Simulation summary

Calculations on the (100) surface of SrCa4Au2 (P21/m) (7.6 Å film) with HSE12s+SOC yield a density of states within about 0.2 eV of the Fermi level of 0.623 states/eV per atom. Calculations on RuNiGaAl (Pmmm) with DFT-r2SCAN yield a formation energy of -0.6 eV/atom.